dissociation of adsorbed CH3CH2I to adsorbed C2H5 and I on Ir(111) with 3.1 preadsorbed acetylacetonate ligands per nm², 1.61 nm² cell, acac: acetylacetonate | optB88-vdW//rev-vdW-DF2 (remark: the same calculation in rev-vdW-DF2 missed its lab check on clean surfaces' barriers; the layer has a lower arrangement that the search missed; the layer rearranges into a higher form than its reference, and a lower one may exist; the search may have missed a lower arrangement of the layer; it binds differently on the clean surface; the clean surface's cell may differ in width; further bonds break past the saddle) | coverage-induced shift of the transition-state energy from its clean-surface value, both relative to the gas phase: 1.54 eV
amorphous Si44O66 cell representing SiOₓ at x = 1.5, reaction Si-Si + HCl → Si-Cl + H-Si of one molecule with one Si-Si bond, at one 2.38 Å bond picked for a low transition state, with the attacked Si bonded to 3 O and 1 Si, and the leaving Si to 2 O and 2 Si at angles of 108°, 108° and 115° to the bond, with the molecule beside it, before it reacts | r2SCAN+rVV10 (remark: the glass is a bond-switching model) | net Bader charge of the silicon atom under attack: 2.41 e | q_Bader(leaving Si): 1.81 e | net Bader charge on the reacting molecule's Cl: -0.35 e | net Bader charge on the transferring H: 0.34 e
Sr-Si co-doped wurtzite GaN with 8.33% Sr and 8.33% Si on the cation sites, stress-free, one Ga40Sr4Si4N48 SQS, most favourable unconstrained ferroelectric reversal path identified in a cell of 48 f.u. | r2SCAN+rVV10 | V‡ per cation site: 23.95 Å³ | transition-state c/a ratio: 1.643 | computed electronic band gap (at the transition state): 1.61 eV
MgZnO2 (Pmc21) with Sb on 12.5% of the Mg sites (2.6×10²¹ cm⁻³), ordered alloy, periodic array of neutral dopants, at the undoped r2SCAN lattice, site symmetry m, no spin-orbit coupling | HSE06 on r2SCAN geometries (remark: not checked against measurements; the host is distorted throughout the cell; another form is close in energy, and other methods may prefer it) | EV(doped) − EV(undoped) with the host cores aligned: -0.038 eV | spectral weight retained by the valence band edge: 78 % | VBM weight on Sb: 0.2 % | valence band edge spin splitting (minority minus majority): 0.028 eV
tetragonal BaTiO3 (P4mm), Mn on Ti's site | DD-RSH-CAM (remark: the perfect host is probably unstable at 0 K) | d_min(Mn–O), q = +1: 1.79 Å | off-center displacement of Mn (charge state +1): 0.15 Å | d_min(Mn–O), q = 0: 1.81 Å | off-center displacement of Mn (charge state 0): 0.09 Å | d_min(Mn–O), q = -1: 1.96 Å | off-center displacement of Mn (charge state -1): 0.09 Å
cubic Al2 Pt1 (Fm-3m), argon trapped by the platinum vacancy | PBEsol on rescaled r2SCAN geometries (remark: not checked against measurements; the lowest interstitial has a host atom off its site, which may take a high barrier to reach; in the undisturbed crystal it would dissolve less, bind to vacancies much more strongly and perhaps move faster) | log₁₀ cv for 50% Ar trapping at 100 °C (cv in vacancies per host atom): -23.5 | log₁₀ cv for 50% Ar trapping at 400 °C (cv in vacancies per host atom): -13.0 | log₁₀ cv for 50% Ar trapping at 800 °C (cv in vacancies per host atom): -8.1
bare monoclinic HfO2(-111), S atom (bonded to H and C, and to Hf of the surface; donating an H bond to O) of intact adsorbed MeSH, coverage 0.76 per nm² | r2SCAN ΔSCF on r2SCAN+rVV10 geometries (remark: not checked against measurements; at best metastable, as a reacted form is lower) | core-level S 2p3/2 binding-energy shift (relative to S bonded to H and C in gaseous MeSH): -0.79 eV | initial-state part of the S 2p3/2 shift (relative to S bonded to H and C in gaseous MeSH): 0.99 eV | final-state (screening) part of the S 2p3/2 shift (relative to S bonded to H and C in gaseous MeSH): -1.78 eV
short-circuited Au(001)/wurtzite Al0.67Sc0.33N(0001)/Au(001) capacitor, single-domain ordered-alloy slab with 8 cation planes, minority cations forming zigzag chains, fcc gold strained to fit the slab, atomically abrupt interfaces | TASK on r2SCAN+rVV10 geometries (remark: the same calculation in r2SCAN+rVV10 missed its lab check; includes any change in the interface's bonding) | Φn(P away from electrode) − Φn(P toward electrode): 0.67 eV
amorphous GeSe2 network, reaction Se-Se + H2S → Se-SH + H-Se of one molecule with one Se-Se bond, at one 2.36 Å bond picked as typical, with the attacked Se bonded to 1 Se and 1 Ge, and the leaving Se to 1 Ge and 1 Se at an angle of 98° to the bond | r2SCAN+rVV10 (remark: barely checked against measurements; a learned potential made the glass; other bonds change too; probably about 0.2 eV too low, to judge by coupled cluster on molecules; the highest of 2 saddles) | TS energy (relative to the isolated molecule and bare glass): 1.69 eV | energy barrier relative to the most stable pre-reaction complex at the bond: 1.93 eV
gaseous BMe2Et, name: ethyldimethylborane | binary-encounter-Bethe (BEB) theory on Hartree-Fock orbitals with an ωB97M-V threshold (remark: this method missed its lab check) | total electron ionization (EI) cross-section maximum: 13.4 Å²
near-interface H-decorated O_C defect in the polar-face SiO2/4H-SiC stack, 4.2 Å deep in 4H-SiC, interface 1, Si-face (0001) 4H-SiC/SiO2 | TASK (remark: one site in one model; shallow levels aren't counted) | favored charge state with the Fermi energy at the 4H-SiC VBM: 1 e | stable charge state at the CBM of 4H-SiC: -1 e
orthorhombic Hf0.5Zr0.5O2(100) on amorphous SiO2, O atom (bonded to 1 Si at 1.58 Å and 1 Hf at 2.06 Å with an angle of 98°; 5.4 Å from the defect's centre; 0.6 Å into the amorphous SiO2 from the interface) at an O vacancy with added H (charge -1; 0.3 Å into the amorphous SiO2 from the interface) in a stack | r2SCAN ΔSCF on HSE06 geometries (remark: atoms' shifts narrowly missed their lab check; one small model of the interface; the alloy is an ordered stand-in; atoms move off their sites; includes this model's interface dipole) | O 1s core-level shift vs. the average line in pristine orthorhombic Hf0.5Zr0.5O2: -0.31 eV
amorphous indium gallium oxide with an atomic In:Ga ratio of 1:1, O atom (neighbours Ga at 1.87 Å (which has 4 O), Ga at 1.99 Å (5 O), In at 2.06 Å (4 O); 3.91 Å from the defect) at an O vacancy (charge 0; the missing O was bonded to 3 Ga; nearest metals Ga at 1.4 Å, Ga at 1.9 Å, Ga at 2.3 Å, In at 3.4 Å and Ga at 3.7 Å), broadening = 1 eV, energy calibrated to expt. ZnO peak | r2SCAN with half a core hole (remark: such values missed their lab check; a learned potential made the glass) | location of the 5th of 5 maxima in the O K-edge absorption cross-section: 544.2 eV
a-Si3N4 (4.3 F nm⁻², 4.3 NH nm⁻²), etch step (*N)2(*NH)SiF + H2O(g) → (*N)(*NH)SiF(OH) + *NH (H2O breaking the Si-N back bond (to *N)), Si site with initial bond lengths Si-F 1.59 Å and Si-N 1.69, 1.80, 1.84 Å, breaking the 1.84 Å bond, 1.16 nm² cell | r2SCAN+rVV10 (remark: one patch of a glass that a learned potential made; one site of one small amorphous model; the surface is metastable, as it has a lower form) | Hirshfeld charge on the reacting Si atom at the transition state: 0.55 e | Hirshfeld charge on the reacting O atom at the transition state: -0.12 e | Hirshfeld charge on the reacting H atom at the transition state: 0.15 e
shorted metal-ferroelectric-metal structure of Pca2_1 Hf0.5Zr0.5O2(001) with N-terminated HfN(111) as top and bottom electrodes, tFE = 8 cation layers, ordered cations, B1-HfN strained to the FE lattice, abrupt monodomain model, P vs. cubic fluorite | r2SCAN+rVV10 (remark: not checked against measurements) | mean out-of-plane polar shift between the cation and anion sublattices in the bulk: 0.29 Å
5-atom rhodium cluster on the α-cristobalite SiO2(101) surface functionalized with 4.9 NH2 groups per nm², minimum-energy configuration found, non-reacted with the surface | DFT (PBEsol) (remark: the same calculation in r2SCAN+rVV10 missed its lab check; may include a change of the surface itself; rests on an intact structure that is metastable against reacting with the surface; the surface is metastable, as it has a lower form) | energy required to detach a single atom from the cluster onto the bare surface as an isolated adatom: 1.82 eV
ZnTe (F-43m) with N on 6.25% of the Te sites (1.1×10²¹ cm⁻³), periodic array of neutral dopants, at the undoped r2SCAN+rVV10 lattice, no spin-orbit coupling | TASK on r2SCAN geometries (remark: the same calculation in HSE06 missed its lab check) | computed bandgap shift upon doping, measured between the host-like band edges: -0.630 eV
the first transition state in the aqueous cleavage of the Ge-O bond of Ge(OH)3-OGe(OH)3 (a cluster model of GeO2) by H3PO4, 4 further explicit waters, etchant at 1 mol/L, associative path; at this point: Ge-O forms | B3LYP-D4/C-PCM | length of the Ge–O bond to the leaving group: 1.804 Å | magnitude of the imaginary wavenumber: 85 1/cm | length of the partially formed Ge-O bond: 2.347 Å | angle between the incoming and leaving groups at the reaction center: 83 °
hydroxylated, reconstructed SrO-terminated (001) surface of tetragonal SrTiO3, with OH bridging two Sr and lattice OH, after adsorbing 6.6 HCl per nm², surface unit cell of 1.21 nm² | r2SCAN+rVV10 (remark: a rebuilt layer, which a real surface needn't reach) | mean Bader charge before modification of surface O bonded to 1 H of the added atoms: -1.29 e | average Bader charge on surface O atoms with 1 added H, after surface modification: -1.31 e | mean length of the intact back bonds to Sr, Ti before the modification (surface O bonded to 1 H of the added atoms): 2.292 Å | mean length of the intact back bonds to Sr, Ti after the modification (surface O bonded to 1 H of the added atoms): 2.385 Å
the reactant complex of the gas-phase protolysis PtF6 + H2O2 → Pt(OOH)F5 + HF, triplet | ωB97M-V//ωB97X-D3(BJ) (remark: not checked against measurements; strong spin-orbit coupling is left out) | relative enthalpy at 298 K (vs. separated reactants): -244.5 kJ/mol
amorphous In-Zn oxide (In:Zn = 5:1), O atom (bonded to 3 In and 1 Zn; 2.52 Å from the defect) at interstitial H (charge -1; as H on metal; nearest metals In at 1.8 Å, In at 1.9 Å, In at 2.1 Å, Zn at 3.1 Å and In at 3.4 Å) | LAK on r2SCAN geometries (remark: such values missed their lab check; a learned potential made the glass; the structure isn't a minimum in HSE06; usually not the lowest form at this charge) | ¹⁷O quadrupolar coupling constant C_Q: 1.58 MHz
amorphous In-Ga-Zn oxide (In:Ga:Zn = 1:4:1), defect-free, quenched sample 8 | r2SCAN ΔSCF (remark: such values missed their lab check; a learned potential made the glass) | mean O 1s − In 3d core-level binding energy difference minus that of crystalline In2O3: 0.25 eV | offset of the mean oxygen 1s minus gallium 2p binding-energy difference from the crystalline beta-Ga2O3 value: -0.18 eV | mean O 1s − Zn 2p core-level binding energy difference minus that of crystalline ZnO: -0.16 eV
amorphous In-Zn oxide (In:Zn = 1:2), Zn atom (bonded to 4 O at 1.95 to 2.03 Å) (the lower in coupling of 2 such), defect-free, quenched sample 3 | LAK on r2SCAN geometries (remark: such values missed their lab check; a learned potential made the glass) | ⁶⁷Zn quadrupole coupling constant (C_Q): 15.1 MHz
diffusion of the interstitial N along the coincidence interface of NiAl(110) with Ru(0001), 8:15 coincidence cell, rotation angle 30°, Ru strained by -0.2% and -2.2% | DFT (r2SCAN) (remark: this method missed its lab check; an idealized interface) | defect segregation energy with respect to bulk NiAl (negative = bound): -1.04 eV